Calculated properties

| Formula | Case | Method | Attractive force drawing Re back to the surface after 167.72 fs [eV/Å] | Attractive force drawing Re back to the surface after 215.72 fs [eV/Å] | Attractive force drawing Re back to the surface after 275.72 fs [eV/Å] |
|---|---|---|---|---|---|
| pristine rhenium (0001) surface | recoil ejection of Re from the surface, outward impulse perpendicular to the surface on the uppermost Re atom with 9 Re–Re bonds to the slab, recoil energy 11.34 eV, 0 K cell of area 0.79 nm², single simulation | r2SCAN molecular dynamics | 1.23 | 0.54 | 0.27 |